Simulation summary

Within r2SCAN+rVV10, a B atom (in BCl2; bonded to 2 Cl, and to O of the surface) of reacted BCl3 (split into BCl2 (on O) and Cl (on Zn)) on fluorinated ZnO(10-10) surface of wurtzite, 11.9 F per nm² (surface coverage 0.75 nm⁻²) (remark: the surface is metastable, as it has a lower form; other products may be lower) is found to have a shortest bond length B-Cl of 1.75 Å, a longest bond length B-Cl of 1.77 Å, a bond length B-O (to the surface) of 1.35 Å and a height above the adsorbate-free surface's top heavy atom of -0.2 Å.